First-principles data

Q: What does r²SCAN give for LaMn6GaGe5 in Amm2?
A: The C44 is 52.6 GPa, the C55 is 52.5 GPa and the C66 is 67.0 GPa.

Q: What does r²SCAN give for Hf2AgGa3 in Cm?
A: The C44 is 87.8 GPa, the C55 is 56.2 GPa, the C66 is 70.7 GPa, the C15 is -3.4 GPa, the C25 is 2.2 GPa and the C35 is -5.3 GPa.